Compound & Space group & System & Method & ρ [g/cm³] & Average nearest-neighbor distance ⟨dNN⟩ [angstrom] & Unit-cell parameter a [angstrom] & c-axis length [angstrom] & Average distance from Ni to its 12 nearest neighbors [angstrom] & Average distance from Pt to its 12 nearest neighbors [angstrom] \\
\hline
Ni-Pt-Fe compound NiPtFe2 & P4/mmm, no. 123 & superlattice period 2 + 2 & GGA-PBE & 11.91 & 2.573 & 2.654 & 14.48 & 2.568 & 2.678 \\